DFT results

The metal atom (of those within 4 Å) whose 1s level changes most at an O vacancy (charge +2) in amorphous In-Ga-Zn-O (In:Ga:Zn = 1:4:1) was studied in HSE06 ΔSCF on r2SCAN geometries (remark: not checked against measurements; a learned potential made the glass; some sites include a lasting rearrangement of the glass), where its 1σ scatter in ΔE_B(In 3d) over 5 sites where the atom is In equals 0.31 eV.